## calcium sulfide (Fm-3m), in the unit cell of SrS
GGA-PBEsol results
ε_s: 19.6
expt.: unstrained CaS (Fm-3m): static permittivity = 9.3

## FeTaF6 (P42/mcm)
PBE+U results
magnetization M: 0.38 μB/atom